Calculated properties

We ran r²SCAN on B at the (11-21)[1-100] symmetric tilt grain boundary of hcp Ru (areal solute density 1/0.84 nm⁻²) (remark: not checked against measurements; the host has moments that may be an artifact) and found that its solute energy at the most stable free-surface site on either side of the fracture, relative to interstitial solution in bulk Ru (negative = segregates) is -1.90 eV.